crystal  space group  method  energy of formation [eV per atom]  expt.
Y2AgF7  R-3m, No. 166  DFT-r2SCAN  -3.8  -
Sr4IrSn8  Pmm2, No. 25  DFT-r2SCAN  -0.5  -
Cu2Zn3  P-3m1  DFT-r2SCAN  0.0  Cu2Zn3 (phase not stated): formation enthalpy = -16 kcal/mol (298 K)
TaS2Br  Cmcm, No. 63  r2SCAN+rVV10  -1.0  -